Simulation summary

compound & symmetry & functional & average volume per atom [Å3/atom] \\
\hline
La2O & P4/mmm & r2SCAN & 23 \\